Calculated properties

* alpha-quartz SiO₂, Ga on the Si site complexed with N on the O site, charge -1, spin 1/2, about C1 symmetry, nucleus: O with 2 Si at 1.60 to 1.63 Å, 2.81 Å from the atom with the most spin: r²SCAN on HSE06 geometries quadrupole coupling eQVzz/h of ¹⁷O -5.08 MHz, net spin on the atom (in its Voronoi cell) 0.006 electrons
* monoclinic HfO₂, Sn on the Hf site complexed with a H interstitial defect, charge 0, spin 1/2, about C1 symmetry, nucleus: O with 3 Hf at 2.11 to 2.25 Å and 1 Sn at 2.18 Å, 2.18 Å from the atom with the most spin: r²SCAN on HSE06 geometries (remark: this charge is never the stable one) quadrupole coupling eQVzz/h of ¹⁷O -1.95 MHz, net spin on the atom (in its Voronoi cell) 0.045 electrons